DFT results

Crystal & Space group & Theory & Calculated band gap [eV] \\
\hline
andalusite-type Al$_2$GeO$_5$ & - & DFT-HSE06 & 5.74 \\
Fe3GaC & Pm-3m & OFR2 & 0.00 \\